Calculated properties

crystal; symmetry; method; relative mass increase Δm/m0 for the first Mg uptake step [%]
MgGa2SnN4; Pmn21; r2SCAN+rVV10; 14.4
Al₂Tl₂Y₅; Cmce; DFT-r2SCAN; 8.0
HfSc₅C₄; C2/m; DFT-r2SCAN; 5.4
ScCa₂O₃; Immm; DFT-r2SCAN; 14.0